{"formula": "amorphous SiO₂ surface bearing 4.1 OH groups per nm²", "case": "reaction O-[C5H15N2Si]* + MoCl5 → O-MoCl4* + [C5H15N2Si]Cl at a full inhibitor layer of tris(dimethylamino)(methyl)silane (bound by SiMe(NMe2)3 + H* → SiC5H15N2* + C2H7N; 1.4 per nm²), 1.45 nm² cell", "xc": "optB88-vdW//r2SCAN+rVV10", "remark": "not checked against measurements; one patch of a glass that a learned potential made; the adsorbed precursor is ionized, so this holds only at about one per cell; the slab has a lower form", "activation barrier from the adsorbed state [eV]": 2.01}
{"formula": "amorphous Al₂O₃ surface bearing 7.2 OH groups per nm²", "case": "reaction C4H12NOSi* + H* → C4H13NOSi at a full inhibitor layer of bis(dimethylamino)dimethylsilane (bound by SiMe2(NMe2)2 + H* → SiC4H12N* + C2H7N; 1.8 per nm²), 1.11 nm² cell", "xc": "HSE06-D3(BJ)//r2SCAN+rVV10", "remark": "r2SCAN+rVV10 missed its lab check on layers' densities and losses; one patch of a glass that a learned potential made; the slab has a lower form", "activation energy barrier [eV]": 0.48, "ΔE_rxn (adsorbed products) [eV]": 0.41, "energy change of reaction, with the gaseous product released from the surface [eV]": 1.86, "ΔE_des (gaseous product) [eV]": 1.45}
{"formula": "Cl-terminated Si(111) with one Cl per top-layer Si atom", "case": "etch step Cl2(g) → Cl (held as an anion, near the surface but with no covalent bond to it) + Cl (on its neighbour Si and a further Si), with the surface's Si-Si parted (the first reaction of Cl2 near the Si-Si back bond of (*Si)3SiCl), 1.15 nm² cell", "xc": "HSE06-D3(BJ)//r2SCAN+rVV10", "remark": "r2SCAN+rVV10 missed its lab check on barriers; another bond may react more easily", "activation energy from the adsorbed state [eV]": 1.77, "TS energy relative to separated reactants [eV]": 1.61, "reverse reaction barrier [eV]": 0.12, "maximum energy climb along the reaction path, from any state to a later one [eV]": 1.77}
{"formula": "bare tungsten(110)", "case": "reaction CoCp2 → C10H9Co* + H* (by C-H scission; CoCp2 = bis(cyclopentadienyl)cobalt), 1.13 nm² cell", "xc": "RPBE//r2SCAN+rVV10", "remark": "r2SCAN+rVV10 missed its lab check on barriers; the adsorbed molecule has a nearly broken bond", "activation barrier from the adsorbed state [eV]": 0.54}